Within HSE, Cu2 Lu1 Si2 (space group I4/mmm) (remark: doubtful: it includes the strain energy of another functional's geometry) is found to have a formation energy from the elements of -0.56 eV/atom.
Within HISS, V_Rh^0 in Ti2Ni-type Hf2Rh (24-atom cell) is found to have an average DOS within approximately ±0.4 eV of the Fermi level of 0.432 states/eV per atom.
Within WC, Co_Hf (6-fold site) in Ge2 Hf3 (space group P4/mbm) (8.33% Co) is found to have an average DOS within approximately ±0.4 eV of the Fermi level of 0.650 states/eV per atom.
N_O in H1 La1 O1 (space group F-43m) (1 in 8) was studied in GGA-PBEsol, where its M_tot per cell equals 1 μB and its largest local spin magnetic moment μ_spin equals 0.595 μB.
Within r2SCAN+SOC, the (101) surface plane of Bi2 Cu1 Ti4 (space group I4/mcm) (10.9 Å film) (remark: doubtful: it includes the strain energy of another functional's geometry) is found to have a surface energy of 1.43 J/m².
N_i^0 in Au1 La2 Mg4 Pd1 (space group Amm2) (32-atom cell, from the pure elements) was studied in r2SCAN+SOC (remark: doubtful: it includes the strain energy of another functional's geometry), where its E_form equals -1.70 eV.
Within GGA-PBEsol, ordered Zn0.5Hg0.5Se (space group Cm) is found to have an average distance from Zn to its 4 nearest neighbors of 2.456 Å.
The (010) surface of La2NiSb (space group Pnma) (11.2 Å film) was studied in GGA-PBEsol, where its average DOS within approximately ±0.2 eV of the Fermi level equals 0.889 states/eV per atom.
Within r²SCAN, N_O (2-fold site) in As2 Ca1 Ga2 O7 (space group R32) (1 in 21) is found to have a M_tot per cell of 1 μB and a largest local spin magnetic moment μ_spin of 0.687 μB.
The (10-10) surface of NiCu2Zn3 (space group P-3m1) (3.5 Å film) was studied in r²SCAN (remark: doubtful), where its average DOS within approximately ±0.2 eV of the Fermi level equals 0.384 states/eV per atom.
Within vdW-DF, ordered Zr0.8Ti0.2O (space group C2/m) (remark: doubtful: it includes the strain energy of another functional's geometry) is found to have a formation energy from the elements of -2.63 eV/atom.
Within GGA-PBEsol, the (101) surface plane of Ce1 Co1 Sb2 (space group P4/nmm) (11.8 Å film) is found to have a mean distance to the closest neighbouring atom of 2.631 Å, a height difference between the highest and lowest nuclei in the film of 11.22 Å and a min. internuclear distance of 2.163 Å.
Within r²SCAN, Hf_Nb (4-fold site) in Ba2 Nb5 O9 (space group P4/mmm) (10% Hf) is found to have an a of 4.190 Å, a c-axis lattice parameter of 12.27 Å, an average of the 4 shortest interatomic distances from the doping site of 2.136 Å and a ΔV/V (per-atom volumes) of 0.688 %.
Mo1 Pt3 (space group I4/mmm) was studied in r²SCAN, where its a equals 3.883 Å and its c-axis lattice parameter equals 8.067 Å.
The (100) surface plane of Cl1 Sb1 Sr4 Te2 (space group I4/mmm) (9.8 Å film) was studied in PBEsol+D3(BJ), where its ionization potential (IP) equals 3.22 eV.
Within LDA+U, Ge_O (site 3 of 4) in O5 Ta1 V1 (space group Pnma) (1 in 20) is found to have a M_tot per cell of 2 μB.